Simulation summary

compound & system & functional & remark & result \\
\hline
B-substituted wurtzite AlN (4.17% cation-site substitution) & (0001) film at -2% biaxial strain, one quasi-random Al46B2N48 cell, lowest unconstrained path found for polarization reversal in 48 formula units & r²SCAN+rVV10 & not checked against measurements & ferroelectric switching energy barrier 95.0 meV per formula unit \\
polar orthorhombic (Pca21) HfO2 with Mg on 3.12% of the cation sites and compensating vacancies on 1.56% of the O sites & (111) film at -3% biaxial strain, one quasi-random Hf31MgO63 cell, uniform polarization reversal with oxygen crossing the cation planes, through Pbcm & HSE06 on r²SCAN+rVV10 geometries & not checked against measurements & ferroelectric switching energy barrier 158.9 meV per formula unit \\
polar o-phase of HfO2 (space group Pca2_1) doped with Ta at 12.5% of cation sites and charge-balanced by vacancies on 3.12% of cation sites & stress-free, one quasi-random Hf27Ta4O64 cell, uniform polarization reversal through the tetragonal structure & DFT-r2SCAN & not checked against measurements; the tetragonal structure is distorted & ferroelectric switching energy barrier 70.2 meV per formula unit; energy difference between the reversed and initial states at fixed dopant positions 3.2 meV per formula unit; ferroelectric polarization Ps along c, half of the total reversal 2P_s 53.3 μC/cm2 \\
wz-AlN:Mg,Ta with 16.7% Mg and 8.33% Ta as percentages of all cation sites & (0001) film at -2% biaxial strain, one quasi-random Al36Mg8Ta4N48 cell, lowest unconstrained path found for polarization reversal in 48 formula units & DFT-PBEsol & not checked against measurements & ferroelectric switching energy barrier 87.4 meV per formula unit \\